DFT results

HSE06 gives SrCaHf2O6 (Cmmm) a theoretical band gap of 5.30 eV.

PW91 predicts that Zn4SnSiO8 (C2/m) (on the lattice of Cd4SnSiO8) has a theoretical band gap of 0.60 eV.